Computed values

[PBEsol+D3(BJ)] Cu4In3AlSe8 (space group P1), Sn substituting for In (site 3 of 3), 1 in 6 (remark: doubtful: it includes the strain energy of another functional's geometry): energy of substitution = 0.9 eV
[LDA] NbWS4 (space group Cm), V substituting for Nb (site 1 of 2), 1 in 6 (remark: doubtful: it includes the strain energy of another functional's geometry): energy of substitution = 0.6 eV
[GGA-PBEsol] GeSi5 (space group Pm, No. 6), Al_{Ge}, on 1 of 8 sublattice sites (remark: doubtful): energy of substitution = 0.6 eV
[vdW-DF2] ordered InAs0.4Sb0.6 (space group Cm, No. 8), Se_{Sb} (site 2 of 3), on 1 of 9 sublattice sites (remark: doubtful: it includes the strain energy of another functional's geometry): energy of substitution = -0.8 eV
[GGA-PBEsol] Cd4HgSe2Te3 (space group Cm, No. 8), As_{Te} (site 2 of 3), on 1 of 9 sublattice sites: energy of substitution = 0.9 eV
[BEEF-vdW] zinc-blende mercury sulfide, Si_{Hg}, on 1 of 27 sublattice sites (remark: doubtful): energy of substitution = -0.8 eV
[r2SCAN+SOC] In2Al3Sb5 (space group Cm), Ga substituting for In, 1 in 6 (remark: doubtful: it includes the strain energy of another functional's geometry): energy of substitution = 0.0 eV
[LDA] θ-alumina, Ge_{Al} (4-fold site), on 1 of 24 sublattice sites (remark: doubtful: it includes the strain energy of another functional's geometry): energy of substitution = 5.9 eV
[WC] lithium oxide (Li2O) (space group P42/mnm, No. 136), P_{O}, on 1 of 8 sublattice sites (remark: doubtful: it includes the strain energy of another functional's geometry): energy of substitution = 6.1 eV
[r2SCAN+rVV10+SOC] La2NiCuGe4 (space group C2), Ga substituting for Ge (site 2 of 4), 1 in 16 (remark: doubtful: it includes the strain energy of another functional's geometry): energy of substitution = 0.2 eV
[LDA] AgCuHgSiSe4 (space group I-4, No. 82), In_{Hg}, on 1 of 4 sublattice sites (remark: doubtful: it includes the strain energy of another functional's geometry): energy of substitution = -0.1 eV
[rMS-RPBEl] CsCaCO3F (space group P-62m, No. 189), Ge_{C} (site 2 of 2), on 1 of 6 sublattice sites (remark: doubtful: it includes the strain energy of another functional's geometry): energy of substitution = 1.6 eV
[GGA-PBEsol] W3CrB4 (space group P1, No. 1), C_{B} (site 4 of 4), on 1 of 16 sublattice sites: energy of substitution = 2.1 eV
[r2SCAN+SOC] BaAg2Sb2 (space group Cmme), La substituting for Ba, 1 in 6 (remark: doubtful: it includes the strain energy of another functional's geometry): energy of substitution = 0.2 eV
[MACE-MPA-0 (machine-learned potential)] IrSn (space group P-3m1), Mg substituting for Sn, 1 in 18: energy of substitution = 0.5 eV
[PET-OMAD-S (machine-learned potential)] CrTi2Ge2 (space group P4/mbm), W substituting for Ti, 1 in 12: energy of substitution = 1.9 eV
[GGA-PBEsol] Hf2ZrTiSe8, S substituting for Se (site 2 of 4) in a sheet, 1 in 16: energy of substitution = -0.4 eV
[HSE] titanium aluminum carbide 312 (Ti3AlC2) (space group P63/mmc, No. 194), Pb_{Ti} (6-fold site), on 1 of 24 sublattice sites (remark: doubtful: it includes the strain energy of another functional's geometry): energy of substitution = 9.2 eV
[LDA] TiTa2 (space group I4/mmm, No. 139), Sn_{Ta}, on 1 of 18 sublattice sites (remark: doubtful: it includes the strain energy of another functional's geometry): energy of substitution = -1.2 eV
[PET-MAD-S 1.6 (machine-learned potential)] Hf2TlC (space group P63/mmc), Ag substituting for Tl, 1 in 8: energy of substitution = 0.7 eV
[PET-OMAD-S (machine-learned potential)] TiNb2Sn (space group P42/mmc), Ta substituting for Nb, 1 in 16: energy of substitution = 0.2 eV
[MS0] RhSbSe (space group P213, No. 198), Sn_{Sb}, on 1 of 16 sublattice sites (remark: doubtful: it includes the strain energy of another functional's geometry): energy of substitution = 0.8 eV
[rVV10] ordered HfSe1.8Te0.2 (space group P3m1, No. 156), Br_{Se} (site 1 of 9), on 1 of 27 sublattice sites: energy of substitution = -0.3 eV
[SCAN+rVV10] Pb3S2Te (space group P-1, No. 2), I_{Te}, on 1 of 4 sublattice sites (remark: doubtful: it includes the strain energy of another functional's geometry): energy of substitution = -0.1 eV